An O atom (bonded to C and Hf, and to Si of the surface) of intact adsorbed Hf(OMe)4 on amorphous SiO2 with 4.1 F atoms/nm² (adsorbed at an areal density of 0.69/nm²) was studied in r2SCAN+rVV10 (remark: one small patch, and a learned potential made the glass; the surface is metastable, as it has a lower form; at best metastable, as a reacted form is lower), where its length of the O–C bond equals 1.44 Å, its length of the O–Hf bond equals 2.21 Å, its adsorbate–surface O–Si bond length equals 1.74 Å and its height relative to the topmost heavy atom of the surface before adsorption equals 0.5 Å.